First-principles data

When LaPtGa6 (space group P4/mmm) is calculated with r2SCAN meta-GGA, the bulk modulus is 94 GPa.
We ran r²SCAN+rVV10 on InGa3Sb4 (space group Pmn21) and found that its bulk modulus is 53 GPa.
When InAlI4 (space group P21/m) is calculated with r²SCAN+rVV10, the bulk modulus is 11 GPa.
We ran r2SCAN meta-GGA on NaCd2Ta2N5 (space group Cmc21) and found that its bulk modulus is 108 GPa.